DFT results

compound; symmetry; functional; remark; highest zone-center phonon frequency [cm-1]
NbWTiC3; P3m1; GGA-PBEsol; without LO-TO splitting; 713